[r2SCAN+D4] rhombohedral Ga-Al-Bi compound Ga₆AlBi₇ (space group No. 160): D(E) averaged from about 0.4 eV below to about 0.4 eV above EF = 0.083 states/eV per atom
[LDA] monoclinic La₆As₂SbBi₃ (space group No. 12), at 3 GPa: D(E) averaged from about 0.4 eV below to about 0.4 eV above EF = 0.235 states/eV per atom
[r2SCAN+SOC] La5YAu4Ag2 (space group I4mm): D(E) averaged from about 0.4 eV below to about 0.4 eV above EF = 0.824 states/eV per atom
[PBEsol] cubic hafnium indium nitride HfIn₃N₄ (space group No. 221): D(E) averaged from about 0.4 eV below to about 0.4 eV above EF = 0.253 states/eV per atom, GH = 67.83 GPa, polycrystalline Young's modulus (Hill) = 181.0 GPa, maximum zone-centre vibrational frequency of the computational cell = 464.2 cm^-1, ΔH_mix relative to HfN (Fm-3m) and InN (Fm-3m) = 151.1 meV atom⁻¹, Voigt-Reuss-Hill Poisson ratio ν_VRH = 0.334
[MN15-L] VMo3Cu4Al4 (space group I4mm), at 16 GPa: D(E) averaged from about 0.4 eV below to about 0.4 eV above EF = 0.442 states/eV per atom
[LDA] bcc V: D(E) averaged from about 0.4 eV below to about 0.4 eV above EF = 1.595 states/eV per atom, direction-averaged ωp = 8.768 eV, orientationally averaged ρλ figure of merit = 3.233 10⁻¹⁶ Ω m² [lab value: plasma energy = 4.92 eV (from infrared Drude fit, optical)]
[mBEEF] orthorhombic Hf-Ti-Zr-Ag compound Hf₂TiZr₆Ag₃ (space group No. 65): D(E) averaged from about 0.4 eV below to about 0.4 eV above EF = 0.817 states/eV per atom
[rev-vdW-DF2] tetragonal Pd-Ag compound Pd₈Ag (space group No. 139): D(E) averaged from about 0.4 eV below to about 0.4 eV above EF = 1.623 states/eV per atom